DFT results

crystal, symmetry, case, theory, remark, result
HgZn₄SeTe₄, Cm, +0.75% biaxial strain in the (001) plane, HSE, -, theoretical band gap E_g 1.3 eV
Sc₃ZrCu₂, P4/mmm, -1.2% biaxial strain in the (001) plane, PET-OMat-S (machine-learned potential), -, wavenumber of the lowest-lying optical phonon at the Brillouin zone centre (negative if imaginary) 91.42 cm⁻¹
Sn₄PbGeSi₂, Cm, -1.5% biaxial strain in the (001) plane, GGA-PBEsol, without LO-TO splitting, highest phonon wavenumber at q = 0 (without LO–TO splitting) 378 cm⁻¹
In₆NP₄As, P3m1, -, GFN1-xTB (tight binding), -, K_0 63 GPa
ZrNi2Ge, P63/mmc, -, PBEsol+DMFT, -, largest persistent d-electron local moment in the paramagnet 0.080 μ_B; max. d-shell μ_inst 1.015 μ_B; quasiparticle mass enhancement 1/Z 1.213
BAl3P2As2, Pmm2, -, PET-OMat-S (machine-learned potential), -, K_0 85 GPa
AgLi2LaP2, P-3m1, +1.5% uniaxial strain along [0001], GW (G₀W₀@r2SCAN), -, theoretical band gap E_g 0.6 eV
Ca₆SeSTe₄, C2/m, on the lattice of Sr6SeSTe4, PBE0, -, theoretical lowest direct bandgap 3.453 eV
ordered WS₁.₅Te₀.₅, P3m1, -, rVV10, -, volume per atom 20 Å³ per atom
CsNaIn₂Br₄, P2/m, -, HSE, without LO-TO splitting, highest phonon wavenumber at q = 0 (without LO–TO splitting) 125 cm⁻¹
NbNi4, I4/m, -, r²SCAN, -, D(E) averaged from about 0.2 eV below to about 0.2 eV above E_F 1.148 states/eV per atom; unscreened plasma energy averaged over polarisation directions 2.877 eV; in-plane Drude plasma frequency 2.974 eV; c-axis unscreened plasma energy 2.673 eV; direction-averaged ρλ 12.86 10⁻¹⁶ Ω m²; resistivity–mean free path product in the basal plane 13.05 10⁻¹⁶ Ω m²
Ba₂N₂H, C2/c, -, HSE, -, D(E) averaged from about 0.2 eV below to about 0.2 eV above E_F 0.141 states/eV per atom; Hill shear modulus 18.80 GPa; polycrystalline Young's modulus (Hill) 47.15 GPa; VRH Poisson's ratio 0.254; polycrystalline P-wave velocity 3.430 km s⁻¹; polycrystalline transverse sound velocity 1.969 km s⁻¹